DFT results

Task: estimate the HSE06 on r²SCAN geometries result for cadmium interstitial in methylated silica glass (SiCOH) with two methyls per three silicon atoms (charge: 0, configurational average over supercells) (remark: not checked against measurements; the glass is a bond-switching model).
Answer: barrier to migrate 10 Å from its lowest site 0.65 eV

Q: What does PBEsol on r²SCAN geometries give for an extra Zn atom in amorphous Si3N4 (charge 0, mean over cells) (remark: not checked against measurements; a learned potential made the glass; the guest binds to a flaw of the glass in some cells; a lower path may be missing)?
A: The barrier to migrate 10 Å from its lowest site is 3.41 eV.

Q: What does PBEsol on r²SCAN geometries give for a single interstitial Cu atom in a-SnO2 (charge: +1, configurational average over supercells) (remark: not checked against measurements; a learned potential made the glass; charge or spin leaves the guest in some cells; an electronic state is unsure; may be too low, as a lower state was found)?
A: The barrier to migrate 10 Å from its lowest site is 2.72 eV.

Task: estimate the r²SCAN+rVV10 on r²SCAN geometries result for cobalt interstitial in methylated silica glass (SiCOH) with two methyls per three silicon atoms (charge: +1, configurational average over supercells) (remark: not checked against measurements; the glass is a bond-switching model).
Answer: barrier to migrate 10 Å from its lowest site 0.83 eV

Task: estimate the DD-PBE0 on r²SCAN geometries result for a single interstitial Li atom in a-Zr2Al2O7 (charge: +1, configurational average over supercells) (remark: not checked against measurements; a learned potential made the glass).
Answer: barrier to migrate 10 Å from its lowest site 2.08 eV

Task: estimate the r2SCAN result for a single interstitial Ru atom in a-HfAl2O5 (charge: 0, configurational average over supercells) (remark: not checked against measurements; a learned potential made the glass; an electronic state is unsure; a lower path may be missing; a saddle is unconfirmed).
Answer: barrier to migrate 10 Å from its lowest site 3.20 eV

Q: What does HSE06 on r²SCAN geometries give for an interstitial Cs atom in organosilicate glass (SiCOH) with 25% CH2 bridges (charge: +1, configurational average over supercells) (remark: not checked against measurements; the glass is a bond-switching model; a lower path may be missing)?
A: The barrier to migrate 10 Å from its lowest site is 1.55 eV.

Task: estimate the r²SCAN+rVV10 on r²SCAN geometries result for an extra Al atom in borophosphosilicate glass with three B and two P to 14 Si (charge 0, mean over cells) (remark: not checked against measurements; the glass is a bond-switching model; charge or spin leaves the guest in some cells; a saddle is unconfirmed; a lower path may be missing).
Answer: barrier to migrate 10 Å from its lowest site 5.09 eV

Q: What does PBEsol on r²SCAN geometries give for an extra Mo atom in amorphous SiO2 (charge +1, mean over cells) (remark: the same calculation in r2SCAN missed its lab check; a learned potential made the glass)?
A: The barrier to migrate 10 Å from its lowest site is 1.15 eV.

Q: What does r²SCAN+rVV10 on r²SCAN geometries give for a single interstitial Zn atom in a-Si4O5N2 (charge: 0, configurational average over supercells) (remark: not checked against measurements; a learned potential made the glass)?
A: The barrier to migrate 10 Å from its lowest site is 2.10 eV.

Task: estimate the PBEsol on r²SCAN geometries result for a single interstitial Na atom in a-Ta2O5 (charge: +1, configurational average over supercells) (remark: not checked against measurements; a learned potential made the glass).
Answer: barrier to migrate 10 Å from its lowest site 1.43 eV

Task: estimate the r²SCAN+rVV10 on r²SCAN geometries result for an extra Ag atom in hydrogenated amorphous silicon, with 10% H (charge +1, mean over cells) (remark: not checked against measurements; a learned potential made the glass).
Answer: barrier to migrate 10 Å from its lowest site 1.15 eV

Q: What does HSE06 on r²SCAN geometries give for an extra Co atom in amorphous TiO2 (charge +2, mean over cells) (remark: not checked against measurements; a learned potential made the glass; a saddle is unconfirmed)?
A: The barrier to migrate 10 Å from its lowest site is 2.18 eV.

Q: What does PBEsol on r²SCAN geometries give for an interstitial K in organosilicate glass (SiCOH), CH3/Si = 1/3 (charge: +1, configurational average over supercells) (remark: not checked against measurements; the glass is a bond-switching model)?
A: The barrier to migrate 10 Å from its lowest site is 0.50 eV.

Q: What does r2SCAN give for an interstitial Na in p-OSG (SiCOH), CH3/Si = 2/3 (charge: +1, configurational average over supercells) (remark: not checked against measurements; the glass is a bond-switching model; a saddle is unconfirmed)?
A: The barrier to migrate 10 Å from its lowest site is 0.64 eV.

Task: estimate the r²SCAN+rVV10 on r²SCAN geometries result for a single interstitial Li atom in a-Si3N4 (charge: +1, configurational average over supercells) (remark: not checked against measurements; a learned potential made the glass; the guest binds to a flaw of the glass in some cells).
Answer: barrier to migrate 10 Å from its lowest site 2.21 eV

Task: estimate the r²SCAN+rVV10 on r²SCAN geometries result for an extra Al atom in amorphous ZrSiO4 (charge +1, mean over cells) (remark: not checked against measurements; a learned potential made the glass; charge or spin leaves the guest in some cells; an electronic state is unsure).
Answer: barrier to migrate 10 Å from its lowest site 3.43 eV

Task: estimate the r²SCAN+rVV10 on r²SCAN geometries result for an extra Bi atom in amorphous SiO2 (charge 0, mean over cells) (remark: not checked against measurements; a learned potential made the glass; charge or spin leaves the guest in some cells).
Answer: barrier to migrate 10 Å from its lowest site 2.13 eV

Q: What does HSE06 on r²SCAN geometries give for an extra Na atom in amorphous SiOₓ with x = 1.5 (charge +1, mean over cells) (remark: not checked against measurements; the glass is a bond-switching model)?
A: The barrier to migrate 10 Å from its lowest site is 0.43 eV.

Q: What does r²SCAN+rVV10 on r²SCAN geometries give for one excess Ru atom in amorphous carbon hydrogenated to 36 at.% H (charge: 0, configurational average over supercells) (remark: not checked against measurements; the glass is a bond-switching model; a saddle is unconfirmed)?
A: The barrier to migrate 10 Å from its lowest site is 3.60 eV.

Q: What does r2SCAN give for one extra Na atom in organosilicate glass (SiCOH) with a 1:1 methyl:Si ratio (charge: +1, configurational average over supercells) (remark: not checked against measurements; the glass is a bond-switching model)?
A: The barrier to migrate 10 Å from its lowest site is 0.76 eV.

Q: What does r²SCAN+rVV10 on r²SCAN geometries give for one excess Mo atom in amorphous Si-rich silicon nitride (SiN) hydrogenated to 13 at.% H (charge: 0, configurational average over supercells) (remark: not checked against measurements; the glass is a bond-switching model; a lower path may be missing)?
A: The barrier to migrate 10 Å from its lowest site is 4.20 eV.

Task: estimate the r2SCAN result for an interstitial Mo in p-OSG (SiCOH), CH3/Si = 2/3 (charge: +1, configurational average over supercells) (remark: not checked against measurements; the glass is a bond-switching model; an electronic state is unsure; a saddle is unconfirmed; a lower path may be missing).
Answer: barrier to migrate 10 Å from its lowest site 2.40 eV

Task: estimate the r2SCAN result for an extra Ru atom in amorphous Ta2O5 (charge 0, mean over cells) (remark: not checked against measurements; a learned potential made the glass).
Answer: barrier to migrate 10 Å from its lowest site 2.17 eV

Q: What does PBEsol on r²SCAN geometries give for an interstitial Cu in organosilicate glass (SiCOH), CH3/Si = 1/3 (charge: 0, configurational average over supercells) (remark: not checked against measurements; the glass is a bond-switching model)?
A: The barrier to migrate 10 Å from its lowest site is 0.42 eV.

Q: What does r²SCAN+rVV10 on r²SCAN geometries give for an extra La atom in hydrogenated amorphous carbon (a-C:H) with 36% H (charge 0, mean over cells) (remark: not checked against measurements; the glass is a bond-switching model; charge or spin leaves the guest in some cells; a lower path may be missing)?
A: The barrier to migrate 10 Å from its lowest site is 2.50 eV.

Task: estimate the r2SCAN result for an extra Mg atom in amorphous In2O3 (charge +2, mean over cells) (remark: not checked against measurements; a learned potential made the glass).
Answer: barrier to migrate 10 Å from its lowest site 2.04 eV

Q: What does HSE06 on r²SCAN geometries give for Ru interstitial in a-SiBCN with 8% H (charge: +1, configurational average over supercells) (remark: not checked against measurements; the glass is a bond-switching model; the guest binds to a flaw of the glass in some cells; charge or spin leaves the guest in some cells; an electronic state is unsure)?
A: The barrier to migrate 10 Å from its lowest site is 3.32 eV.

Q: What does HSE06 on r²SCAN geometries give for one excess Zn atom in amorphous carbon hydrogenated to 36 at.% H (charge: 0, configurational average over supercells) (remark: not checked against measurements; the glass is a bond-switching model; a lower path may be missing)?
A: The barrier to migrate 10 Å from its lowest site is 2.11 eV.

Q: What does r²SCAN+rVV10 on r²SCAN geometries give for a single interstitial Rh atom in a-HfO2 (charge: 0, configurational average over supercells) (remark: not checked against measurements; a learned potential made the glass)?
A: The barrier to migrate 10 Å from its lowest site is 2.43 eV.

Q: What does HSE06 on r²SCAN geometries give for an extra lanthanum atom in fluorosilicate glass (SiOF) with F content of 7% (charge: +1, configurational average over supercells) (remark: not checked against measurements; the glass is a bond-switching model; charge or spin leaves the guest in some cells; a lower path may be missing)?
A: The barrier to migrate 10 Å from its lowest site is 2.36 eV.

Task: estimate the DD-PBE0 on r²SCAN geometries result for La_i in a-Si:H ([H] = 10 at.%) (charge: +1, configurational average over supercells) (remark: not checked against measurements; a learned potential made the glass; a saddle is unconfirmed; a lower path may be missing; may be too low, as a lower state was found).
Answer: barrier to migrate 10 Å from its lowest site 2.56 eV